DFT results

- amorphous SiO₂ with 4.1 Si-CH₃ groups/nm², surface C atom (bonded to 3 H, and to C of the adsorbate; 1.7 Å below the adsorbate-free surface's top heavy atom) beside reacted acetic acid (turned into C3H7O2 (with CH3 from the slab, on Si)), areal coverage of 0.69 per square nanometer: r2SCAN+rVV10 (remark: one small patch, and a learned potential made the glass; other products may be lower) d(C–H) 1.09 Å, C–C(adsorbate) bond length 1.52 Å